formula  system  functional  remark  Gibbs energy change under standard-state conditions at 25 °C [kJ mol⁻¹]
aqueous conversion of [WO2(C2H5O2)(OH)(H2O)] (distorted octahedral, singlet, ligand bound by 1 alcohol O and 1 alcohol OH, protonated at coordinated alcohol O) to [WO(C2H4O2)(OH)2(H2O)] (octahedral, singlet, ligand bound by 2 alcohol O)  balanced by liquid water; ligand, in any protonation state: ethylene glycol  ωB97M-V/SMD//B3LYP-D4 with no outer waters  not checked against measurements  7.1
aqueous conversion of [Ni(CH2N5)(OH)(H2O)4] (octahedral, triplet, ligand bound by 1 ring N) to [Ni(CH2N5)(OH)(H2O)3] (trigonal bipyramidal, triplet, ligand bound by 1 ring N)  balanced by liquid water; ligand, in any protonation state: 5-aminotetrazolate  LC-ωPBE-D3(BJ)/SMD//B3LYP-D4 with no outer waters  not checked against measurements  7.1
aqueous conversion of [Cu(S2O3)(H2O)3] (square pyramidal, doublet, ligand bound by 1 S and 1 sulfuryl O) to [Cu(S2O3)(H2O)2] (square planar, doublet, ligand bound by 1 S and 1 sulfuryl O)  balanced by liquid water; ligand, in any protonation state: thiosulfate  PBE0-D3(BJ)/SMD//B3LYP-D4 with no outer waters  not checked against measurements  6.4
aqueous conversion of [Ca(C5H7O2)(H2O)5]⁺ (pentagonal bipyramidal, singlet, ligand bound by 2 carbonyl O) to [Ca(C5H7O2)(H2O)6]⁺ (dodecahedral, singlet, ligand bound by 2 carbonyl O)  balanced by liquid water; ligand, in any protonation state: acetylacetonate  ωB97M-V/SMD//B3LYP-D4 with no outer waters  not checked against measurements  12.2
the aqueous conversion of [TaF4(OH)2]⁻ (octahedral, singlet) to [TaOF4(H2O)]⁻ (octahedral, singlet)  balanced by liquid water  ωB97M-V/SMD//B3LYP-D4 with 12 explicit outer waters and a learned potential's vibrations  not checked against measurements; unsure by about 10 kJ/mol  13.0
aqueous conversion of [AlF5(H2O)]²⁻ (octahedral, singlet) to [AlF5]²⁻ (trigonal bipyramidal, singlet)  balanced by liquid water  ωB97M-V/SMD//B3LYP-D4 with no outer waters  not checked against measurements  -16.8
aqueous conversion of [Cr(OH)2(H2O)3] (square pyramidal, quintet) to [Cr(OH)2(H2O)2] (square planar, quintet)  balanced by liquid water  LC-ωPBE-D3(BJ)/SMD//B3LYP-D4 with no outer waters  not checked against measurements  -11.9
aqueous conversion of [In(NH3)2(H2O)4]³⁺ (octahedral, singlet) to [In(NH3)2(H2O)5]³⁺ (pentagonal bipyramidal, singlet)  balanced by liquid water  PBE0-D3(BJ)/SMD//B3LYP-D4 with no outer waters  not checked against measurements  15.2
aqueous conversion of [YF4(H2O)3]⁻ (capped trigonal prismatic, singlet) to [YF4(H2O)2]⁻ (octahedral, singlet)  balanced by liquid water  ωB97M-V/SMD//B3LYP-D4 with 12 explicit outer waters and a learned potential's vibrations  not checked against measurements; unsure by about 10 kJ/mol  20.0
the aqueous conversion of [CeF(H2O)7]²⁺ (distorted dodecahedral, doublet) to [CeF(H2O)8]²⁺ (tricapped trigonal prismatic, doublet)  balanced by liquid water  ωB97M-V/SMD//B3LYP-D4 with no outer waters  not checked against measurements  4.0
aqueous conversion of [B(C4H4O6)(OH)2]⁻ (tetrahedral, singlet, ligand bound by 1 alcohol O and 1 carboxyl O, protonated at alcohol O and carboxyl O) to [B(C4H3O6)(OH)]⁻ (trigonal planar, singlet, ligand bound by 2 alcohol O, protonated at carboxyl O)  balanced by liquid water; ligand, in any protonation state: L-tartrate  ωB97M-V/SMD//B3LYP-D4 with no outer waters  not checked against measurements  0.0
aqueous conversion of [MoO3(C2H4NO2)(H2O)]⁻ (distorted octahedral, singlet, ligand bound by 1 amine N and 1 carboxyl O) to [MoO3(C2H4NO2)]⁻ (trigonal bipyramidal, singlet, ligand bound by 1 amine N and 1 carboxyl O)  balanced by liquid water; ligand, in any protonation state: glycinate  PBE0-D3(BJ)/SMD//B3LYP-D4 with no outer waters  not checked against measurements  -11.7
aqueous conversion of [MoO2(C6H5O2)(OH)(H2O)] (distorted octahedral, singlet, ligand bound by 1 phenolic O and 1 phenolic OH, protonated at coordinated phenolic O) to [MoO2(C6H5O2)(OH)] (trigonal bipyramidal, singlet, ligand bound by 1 phenolic O and 1 phenolic OH, protonated at coordinated phenolic O)  balanced by liquid water; ligand, in any protonation state: catecholate  ωB97M-V/SMD//B3LYP-D4 with no outer waters  not checked against measurements  3.9
the aqueous conversion of [MoO2(C2H2O3)(OH)(H2O)]⁻ (distorted octahedral, singlet, ligand bound by 1 alcohol O and 1 carboxyl O) to [MoO2(C2H2O3)(OH)]⁻ (square pyramidal, singlet, ligand bound by 1 alcohol O and 1 carboxyl O)  balanced by liquid water; ligand, in any protonation state: glycolate  r²SCAN-D4/SMD//B3LYP-D4 with no outer waters  not checked against measurements  -5.9
aqueous conversion of [Hf(C3H2O4)2(H2O)3] (distorted pentagonal bipyramidal, singlet, ligand bound by 4 carboxyl O) to [Hf(C3H2O4)(C3H3O4)(OH)(H2O)2] (pentagonal bipyramidal, singlet, ligand bound by 4 carboxyl O, protonated at carboxyl O)  balanced by liquid water; ligand, in any protonation state: malonate  LC-ωPBE-D3(BJ)/SMD//B3LYP-D4 with no outer waters  not checked against measurements  6.9
aqueous conversion of [Zr(H3SiO4)(OH)(H2O)6]²⁺ (dodecahedral, singlet, ligand bound by 1 O, protonated at O ×3) to [Zr(H3SiO4)(OH)(H2O)4]²⁺ (octahedral, singlet, ligand bound by 1 O, protonated at O ×3)  balanced by liquid water; ligand, in any protonation state: silicate  LC-ωPBE-D3(BJ)/SMD//B3LYP-D4 with no outer waters  not checked against measurements  -18.2
aqueous conversion of [TeF2(OH)2] (seesaw, singlet) to [TeF2(OH)2(H2O)] (square pyramidal, singlet)  balanced by liquid water  r²SCAN-D4/SMD//B3LYP-D4 with no outer waters  not checked against measurements  7.3
aqueous conversion of [Ce(C2H5NO2)(OH)(H2O)5]³⁺ (distorted dodecahedral, singlet, ligand bound by 2 carboxyl O, protonated at amine N) to [Ce(C2H5NO2)(OH)(H2O)6]³⁺ (tricapped trigonal prismatic, singlet, ligand bound by 2 carboxyl O, protonated at amine N)  balanced by liquid water; ligand, in any protonation state: glycinate  PBE0-D3(BJ)/SMD//B3LYP-D4 with no outer waters  not checked against measurements  9.6
aqueous conversion of [Sn(OH)2(H2O)4]²⁺ (octahedral, singlet) to [Sn(OH)2(H2O)5]²⁺ (pentagonal bipyramidal, singlet)  balanced by liquid water  PBE0-D3(BJ)/SMD//B3LYP-D4 with no outer waters  not checked against measurements  15.4
aqueous conversion of [La(C6H5O7)(H2O)6] (capped square antiprismatic, singlet, ligand bound by 3 carboxyl O, protonated at alcohol O) to [La(C6H5O7)(H2O)6] (capped square antiprismatic, singlet, ligand bound by 1 alcohol OH and 2 carboxyl O, protonated at coordinated alcohol O)  ligand, in any protonation state: citrate  ωB97M-V/SMD//B3LYP-D4 with 12 explicit outer waters and a learned potential's vibrations  not checked against measurements; unsure by about 10 kJ/mol  4.0
aqueous conversion of [As(C4H3O6)(OH)3]⁻ (octahedral, singlet, ligand bound by 2 alcohol O and 1 carboxyl O, protonated at carboxyl O) to [As(C4H4O6)(OH)4]⁻ (octahedral, singlet, ligand bound by 2 alcohol O, protonated at carboxyl O ×2)  balanced by liquid water; ligand, in any protonation state: L-tartrate  LC-ωPBE-D3(BJ)/SMD//B3LYP-D4 with no outer waters  not checked against measurements  17.5
the aqueous conversion of [LaF2(H2O)6]⁺ (dodecahedral, singlet) to [LaF2(H2O)4]⁺ (octahedral, singlet)  balanced by liquid water  ωB97M-V/SMD//B3LYP-D4 with no outer waters  not checked against measurements  7.8
aqueous conversion of [Zr(H2PO4)(OH)(H2O)6]²⁺ (dodecahedral, singlet, ligand bound by 1 phosphoryl O, protonated at phosphoryl O ×2) to [Zr(HPO4)(H2O)6]²⁺ (dodecahedral, singlet, ligand bound by 2 phosphoryl O, protonated at phosphoryl O)  balanced by liquid water; ligand, in any protonation state: phosphate  r²SCAN-D4/SMD//B3LYP-D4 with no outer waters  not checked against measurements  -6.7
aqueous conversion of [Ge(C6H5O7)(OH)2(H2O)]⁻ (octahedral, singlet, ligand bound by 1 alcohol O and 2 carboxyl O, protonated at carboxyl O) to [Ge(C6H6O7)(OH)3]⁻ (trigonal bipyramidal, singlet, ligand bound by 1 alcohol O and 1 carboxyl O, protonated at carboxyl O ×2)  balanced by liquid water; ligand, in any protonation state: citrate  PBE0-D3(BJ)/SMD//B3LYP-D4 with no outer waters  not checked against measurements  5.2
aqueous conversion of [Al(C2H5O7P2)(OH)(H2O)3]⁻ (octahedral, singlet, ligand bound by 2 phosphoryl O, protonated at alcohol O and phosphoryl O) to [Al(C2H6O7P2)(OH)2(H2O)2]⁻ (octahedral, singlet, ligand bound by 2 phosphoryl O, protonated at alcohol O and phosphoryl O ×2)  balanced by liquid water; ligand, in any protonation state: 1-hydroxyethane-1,1-diphosphonate  LC-ωPBE-D3(BJ)/SMD//B3LYP-D4 with no outer waters  not checked against measurements  2.4
the aqueous conversion of [Co(OH)3(H2O)3] (octahedral, singlet) to [Co(OH)3(H2O)] (tetrahedral, quintet)  balanced by liquid water  PBE0-D3(BJ)/SMD//B3LYP-D4 with no outer waters  not checked against measurements  -51.7
the aqueous conversion of [Cu(C4H5NO4)(H2O)]⁻ (distorted T-shaped, singlet, ligand bound by 1 amine N and 1 carboxyl O) to [Cu(C4H5NO4)]⁻ (T-shaped, singlet, ligand bound by 1 amine N and 2 carboxyl O)  balanced by liquid water; ligand, in any protonation state: iminodiacetate  PBE0-D3(BJ)/SMD//B3LYP-D4 with no outer waters  not checked against measurements  -0.1
aqueous conversion of [Ga(NH3)3(H2O)3]³⁺ (octahedral, singlet) to [Ga(NH3)3(H2O)2]³⁺ (trigonal bipyramidal, singlet)  balanced by liquid water  r²SCAN-D4/SMD//B3LYP-D4 with no outer waters  not checked against measurements  21.5
aqueous conversion of [WO2(HPO4)(H2PO4)(OH)(H2O)]²⁻ (distorted octahedral, singlet, ligand bound by 2 phosphoryl O, protonated at phosphoryl O ×3) to [WO2(HPO4)2]²⁻ (octahedral, singlet, ligand bound by 4 phosphoryl O, protonated at phosphoryl O ×2)  balanced by liquid water; ligand, in any protonation state: phosphate  PBE0-D3(BJ)/SMD//B3LYP-D4 with no outer waters  not checked against measurements  7.3
the aqueous conversion of [Cu(C3H3O4)(H2O)2] (distorted T-shaped, singlet, ligand bound by 1 carboxyl O, protonated at carboxyl O) to [Cu(C3H3O4)(H2O)] (linear, singlet, ligand bound by 1 carboxyl O, protonated at carboxyl O)  balanced by liquid water; ligand, in any protonation state: malonate  LC-ωPBE-D3(BJ)/SMD//B3LYP-D4 with no outer waters  not checked against measurements  -7.5
the aqueous conversion of [Ce(SO4)2(OH)(H2O)3]⁻ (dodecahedral, singlet, ligand bound by 4 sulfuryl O) to [Ce(SO4)2(OH)(H2O)4]⁻ (capped square antiprismatic, singlet, ligand bound by 4 sulfuryl O)  balanced by liquid water; ligand, in any protonation state: sulfate  ωB97M-V/SMD//B3LYP-D4 with 12 explicit outer waters and a learned potential's vibrations  not checked against measurements; unsure by about 10 kJ/mol  22.0
the aqueous conversion of [Ti(OH)4(H2O)]⁻ (trigonal bipyramidal, doublet) to [Ti(OH)4]⁻ (tetrahedral, doublet)  balanced by liquid water  ωB97M-V/SMD//B3LYP-D4 with no outer waters  not checked against measurements  4.9